Calculated properties

Compound; Case; Functional; Remark; Intrinsic-atomic-orbital (IAO) charge of Si (ground state) [e]
SiO2 on Si(001) under 1.5% biaxial tension; "Si atom (bonded to 4 Si at 2.35 to 2.37 Å; 2.6 Å from the defect's centre; 8.7 Å into the Si from the interface) at interstitial H (charge -1; 8.8 Å into the Si from the interface) in a stack"; DFT-HSE06; one small model of the interface; -0.03